DFT results

Ru3Ti2Sc in P-3m1, (01-12) facet
functional: r2SCAN
surface energy: 2.6 J/m²

Sm2SbSi6N11 in P4bm, (001) facet
functional: r2SCAN
surface energy: 1.4 J/m²

CaSnTe2 in C2/m, (001) surface
functional: r2SCAN+rVV10
surface energy: 0.4 J/m²

HgCu2SiSe3S in Cm, (11-1) facet
functional: r2SCAN
surface energy: 0.4 J/m²

AlMg2NaSe4 in Pmn2_1, (010) facet
functional: r2SCAN
surface energy: 0.5 J/m²

BaSrAuP in F-43m, (321) surface
functional: r2SCAN+rVV10
surface energy: 0.7 J/m²

RuTc3Y2 in P6_3/mmc, (0001) facet
functional: r2SCAN
surface energy: 1.9 J/m²

CdZnP4 in Cc, (021) surface
functional: r2SCAN
remark: may be polar
surface energy: 0.7 J/m²

PtFeLiO4 in Imma, (101) facet
functional: r2SCAN
surface energy: 1.2 J/m²

AgMgLiSi in F-43m, (221) facet
functional: r2SCAN+rVV10
surface energy: 0.8 J/m²

RuWP in Pnma, (100) facet
functional: r2SCAN
surface energy: 2.1 J/m²

MgSb2Se2S2 in C2/m, (101) facet
functional: r2SCAN
surface energy: 0.1 J/m²

Be4TaHf3Ge4 in P-3m1, (01-13) facet
functional: r2SCAN
surface energy: 1.6 J/m²

CoPaGe in Pnma, (101) facet, NSP calculation
functional: r2SCAN
surface energy: 1.5 J/m²

Cs2TlScB2O6 in P2_1, (101) facet
functional: r2SCAN
remark: perhaps lowered by a distortion
surface energy: 0.2 J/m²

calcium manganite in Cmcm, (152) facet
functional: r2SCAN+U
surface energy: 1.4 J/m²

Mn2Fe2AsSe2 in P21/m, (001) surface
functional: r2SCAN
surface energy: 0.4 J/m²

PdBaS2 in Cmcm, (110) facet
functional: r2SCAN+rVV10
surface energy: 0.5 J/m²

CH2ClF in P21, (011) surface
functional: r2SCAN+rVV10
surface energy: 0.2 J/m²

Nb6Ta2O in I4/mmm, (101) facet
functional: r2SCAN
surface energy: 2.2 J/m²

PbDy3B in Pm-3m, (210) facet
functional: PBEsol
surface energy: 1.4 J/m²

Ga2NaKSb8 in Pmn2_1, (001) facet
functional: r2SCAN+rVV10
surface energy: 0.5 J/m²

TaScCa2O6 in P2_1/m, (101) facet
functional: r2SCAN
surface energy: 1.3 J/m²

Li3Mg4Ti2Nb3Ag6Sn2 in P4/mmm, (001) surface
functional: r2SCAN
surface energy: 0.8 J/m²

W2Si3As3TeS3 in P-6, (0001) facet
functional: r2SCAN+rVV10
surface energy: 0.1 J/m²

AlGaMgGeAs4 in I-4, (110) facet
functional: r2SCAN
surface energy: 0.7 J/m²

AlTi3N in Cmcm, (010) facet
functional: r2SCAN
surface energy: 2.4 J/m²

SnHgS in P2_1/m, (20-1) facet
functional: r2SCAN+rVV10
surface energy: 0.3 J/m²

In2Nb3Ca in P4/mmm, (001) facet
functional: r2SCAN
surface energy: 1.0 J/m²

Mg2Os4Si5 in Ibam, (011) surface
functional: r2SCAN
surface energy: 0.9 J/m²

Al2Cu8Si in C2/m, (51-1) facet
functional: r2SCAN
surface energy: 1.4 J/m²

Pt2CaSi2 in I4/mmm, (102) facet
functional: r2SCAN
surface energy: 1.1 J/m²